Within r2SCAN, SrAuNaSe2 (P2/c) is found to have an average distance from the Sr site to its 6 nearest neighbors of 3.155 Å.
Within HSE06, strontium diphosphate (Sr2P2O7) (C2/m) is found to have an average distance from the Sr site to its 6 nearest neighbors of 2.514 Å.